substrate-free HfO2 film with a thickness of 6 cation layers, cut parallel to the (100) plane of the polar Pca21 crystal, c as the polar axis, uptake of 2 H2O per surface in a 25 Å² cell by HSE06 on r²SCAN+rVV10 geometries (remark: not checked against measurements; the bare film is only metastable; sensitive to the arrangement of H) => change in ionisation energy from the bare film (from the bulk band edge, mean of both faces) -1.82 eV
P substituting for Al at the coincidence interface of Al-terminated θ-CuAl2(001) with Ti(0001), solute coverage 1 atom per 1.08 nm², 3:15 coincidence cell, 15° rotation, Ti strained 0.1% and -3.6% by RPBE (remark: not checked against measurements; an idealized interface, with no sites tried inside the Ti; the partner has distorted; may depend strongly on the coverage; the interface was relaxed in a higher electronic state; the solute relaxes over 1 Å off that site) => segregation energy from a substitutional site in bulk CuAl2 (negative if bound) (most stable site) -1.28 eV